According to r²SCAN, Co4AsP3 (space group Pm, #6) has a net magnetic moment μ of 0.15 μ_B/atom.

At the r2SCAN+rVV10 level, TaBa2Se2S2 (space group I4/mmm, #139) shows a net magnetic moment μ of 0.00 μ_B/atom.

At the r2SCAN+U level, Ni5LiNa4O10 (space group C2/m, #12) shows a net magnetic moment μ of 0.00 μ_B/atom.

At the r2SCAN+rVV10 level, NbLiNaBr6 (space group P-31c, #163) shows a net magnetic moment μ of 0.11 μ_B/atom.

At the r2SCAN+rVV10 level, K3FeS3 (space group P21/c) shows a net magnetic moment μ of 0.00 μ_B/atom.

At the r²SCAN level, Al2ScLa2 (space group P4/mbm, #127) shows a net magnetic moment μ of 0.00 μ_B/atom.

According to r²SCAN, NaCl-type CeN has a net magnetic moment μ of 0.34 μ_B/atom.

At the r²SCAN level, ZnFe4V5 (space group P4/mmm, #123) shows a net magnetic moment μ of 0.00 μ_B/atom.

At the r²SCAN level, ZrCoKS3 (space group Cmcm, #63) shows a net magnetic moment μ of 0.00 μ_B/atom.

At the r2SCAN+U+rVV10 level, Mn3IBr7 (space group Cm, #8) shows a net magnetic moment μ of 1.18 μ_B/atom.

According to r2SCAN+rVV10, CsPuVSe4 (space group P21/m) has a net magnetic moment μ of 0.86 μ_B/atom.

At the r²SCAN level, PtCd2Li3O6 (space group C2/m, #12) shows a net magnetic moment μ of 0.08 μ_B/atom.

According to r2SCAN+U, Li3Cr3SiO8 (space group R-3m) has a net magnetic moment μ of 0.00 μ_B/atom.

At the r2SCAN+U level, LiNiF4 (space group P21/c) shows a net magnetic moment μ of 0.17 μ_B/atom.

According to r2SCAN+rVV10, PaMn2Na2Te6 (space group C2/m, #12) has a net magnetic moment μ of 0.82 μ_B/atom.

According to r2SCAN+rVV10, PuSr2TlBr8 (space group P2/m, #10) has a net magnetic moment μ of 0.42 μ_B/atom.

At the r2SCAN+U+rVV10 level, AgCrF6 (space group P-1) shows a net magnetic moment μ of 0.12 μ_B/atom.

At the r²SCAN level, In3Zr4Sc2 (space group C2/m, #12) shows a net magnetic moment μ of 0.00 μ_B/atom.

At the r²SCAN level, CoRuAl2 (space group P4/mmm) shows a net magnetic moment μ of 0.00 μ_B/atom.

According to r²SCAN, Cr5HgSe8 (space group C2/m, #12) has a net magnetic moment μ of 1.00 μ_B/atom.

At the r²SCAN level, Cr2CoTl2Se6 (space group C2/m, #12) shows a net magnetic moment μ of 0.48 μ_B/atom.

At the r2SCAN+U level, BaBiPuO6 (space group P-31c) shows a net magnetic moment μ of 0.00 μ_B/atom.

According to r2SCAN+rVV10, ThMnBa2Se5 (space group Cmc21, #36) has a net magnetic moment μ of 0.00 μ_B/atom.

At the r²SCAN level, Ir2CoCr (space group Pmmn, #59) shows a net magnetic moment μ of 0.17 μ_B/atom.